First-principles data

- HgCd2ZnTe4 (I-4): DFT-PBEsol (remark: without LO-TO splitting) highest zone-center phonon 173 cm⁻¹
- monoclinic HfMo2O8 (C2/c), uniaxially strained by -3% along [100]: DFT-r2SCAN (remark: without LO-TO splitting) highest zone-center phonon 1033 cm⁻¹
- triclinic Hg2SiGePAs3 (P1): DFT-r2SCAN (remark: without LO-TO splitting) highest zone-center phonon 431 cm⁻¹
- HgSc2Se2Te2 (C2): DFT-r2SCAN (remark: without LO-TO splitting) highest zone-center phonon 280 cm⁻¹
- monoclinic Rb2CAs2 (C2/m): DFT-r2SCAN (remark: without LO-TO splitting) highest zone-center phonon 1120 cm⁻¹
- rhombohedral In4GaP3Sb2 (R3m), -0.8% equibiaxial strain in (11-20): DFT-r2SCAN (remark: without LO-TO splitting) highest zone-center phonon 325 cm⁻¹
- InAlO3 (R3m), at 6 GPa: DFT-r2SCAN (remark: without LO-TO splitting) highest zone-center phonon 697 cm⁻¹
- orthorhombic Sn3MgO4 (tin magnesium oxide) (Amm2), [010]–[100] shear strain: +1.5%: r2SCAN+rVV10 (remark: without LO-TO splitting) highest zone-center phonon 584 cm⁻¹
- tetragonal Si5C3Ge2 (I-4m2), -1.6% equibiaxial strain in (001): DFT-PBEsol (remark: without LO-TO splitting) highest zone-center phonon 738 cm⁻¹
- orthorhombic Sr2Bi2O7 (strontium bismuth oxide) (Imma), +1% equibiaxial strain in (010): DFT-PBEsol (remark: without LO-TO splitting) highest zone-center phonon 643 cm⁻¹
- cubic intermetallic ScIrFeGa (F-43m): DFT-PBEsol (remark: doubtful; without LO-TO splitting) highest zone-center phonon 281 cm⁻¹
- ScZnAsO (P4/nmm): DFT-r2SCAN (remark: without LO-TO splitting) highest zone-center phonon 523 cm⁻¹
- monoclinic Sr2Zn2In2Al3Ga (C2): DFT-PBEsol (remark: without LO-TO splitting) highest zone-center phonon 324 cm⁻¹
- stannite Cu2ZnSiTe4 (I-42m), -1.5% uniaxial strain along [110]: PET-OMAD-S (machine-learned potential) (remark: without LO-TO splitting) highest zone-center phonon 346 cm⁻¹
- TiNbSiGe (Pmm2): HSE03 (remark: doubtful; without LO-TO splitting) highest zone-center phonon 385 cm⁻¹
- MnCoPtAl (F-43m): MACE-MPA-0 (machine-learned potential) (remark: without LO-TO splitting) highest zone-center phonon 288 cm⁻¹
- trigonal Ti2N (titanium nitride) (P-3m1): DFT-r2SCAN (remark: without LO-TO splitting) highest zone-center phonon 571 cm⁻¹
- trigonal Re4S5Se3 (P3m1), same cell size and shape as W4S5Se3: r2SCAN+D3(BJ) (remark: doubtful: the cell isn't fully relaxed; without LO-TO splitting) highest zone-center phonon 361 cm⁻¹
- cubic intermetallic CdIrNiPb (F-43m): DFT-PBEsol (remark: without LO-TO splitting) highest zone-center phonon 155 cm⁻¹
- tetragonal Cu2CrS4 (copper chromium sulfide) (P-42m), under biaxial strain of +2% in the (001) plane, other dimensions fixed: rVV10 (remark: without LO-TO splitting) highest zone-center phonon 445 cm⁻¹
- hexagonal RbScO2 (rubidium scandium oxide) (P63/mmc), uniaxially strained by -1% along [1-100]: CAM-B3LYP (remark: without LO-TO splitting) highest zone-center phonon 628 cm⁻¹
- rhombohedral Al4P2AsSb (R3m), -1.5% equibiaxial strain in (0001): DFT-r2SCAN (remark: without LO-TO splitting) highest zone-center phonon 444 cm⁻¹
- orthorhombic GeAsSe (Pnna), +1.5% equibiaxial strain in (001): PET-MAD-S 1.6+D3(BJ) (machine-learned potential) (remark: without LO-TO splitting) highest zone-center phonon 307 cm⁻¹
- tetragonal ScIn4N5 (scandium indium nitride) (I-4m2): DFT-HSE06 (remark: without LO-TO splitting) highest zone-center phonon 644 cm⁻¹
- tetragonal intermetallic CaAuHg3 (I4mm): DFT-PBEsol (remark: without LO-TO splitting) highest zone-center phonon 143 cm⁻¹
- monoclinic LiTaF6 (lithium tantalum fluoride) (C2/m): PET-MAD-S 1.6 (machine-learned potential) (remark: without LO-TO splitting) highest zone-center phonon 695 cm⁻¹
- tetragonal LaCu2GeSi (I4mm): SevenNet-l3i5 (machine-learned potential) (remark: without LO-TO splitting) highest zone-center phonon 295 cm⁻¹
- rhombohedral Lu2BiPO6 (R3m): MACE-MPA-0+D3(BJ) (machine-learned potential) (remark: without LO-TO splitting) highest zone-center phonon 763 cm⁻¹
- orthorhombic AuBiOTe (Cmme), at 1.5 gigapascals: DFT-r2SCAN (remark: without LO-TO splitting) highest zone-center phonon 375 cm⁻¹
- CaBi2O6 (P-31m), -0.5% biaxial strain in the (0001) plane: DFT-PBEsol (remark: without LO-TO splitting) highest zone-center phonon 564 cm⁻¹
- tetragonal MgSnO2 (magnesium tin oxide) (I4mm), -0.5% equibiaxial strain in (100): DFT (LDA) (remark: without LO-TO splitting) highest zone-center phonon 595 cm⁻¹
- tetragonal Ba4SrO5 (barium strontium oxide) (I4/m), [110]–[001] shear strain: +1.12%: DFT-PBEsol (remark: without LO-TO splitting) highest zone-center phonon 301 cm⁻¹